compound  symmetry  theory  density of states at the Fermi level [per eV per atom]
MgCu5  P-62m  r2SCAN meta-GGA  0.29
Hf2BBi  R-3m  r2SCAN meta-GGA  0.57